Computed values

α-cristobalite SiO2(101) surface with 4.9 single silanol groups per nm², band of the O-H stretch of OH bonded to Hf (the lower in wavenumber of 2 such; one mode per cell) at the reacting site after the step Hf-O-H* + Ti(OMe)4 → Hf-O-Ti(OMe)3* + MeOH (earlier: HfCl4 binds at O-H and loses Cl as HCl, then H2O replaces the grafted group's Cl with OH, releasing HCl (three times)), 1.6 nm² cell
functional: r2SCAN+rVV10
remark: not checked against measurements; the product may have lower forms
infrared band strength per cell for out-of-plane polarisation: 3.6 km/mol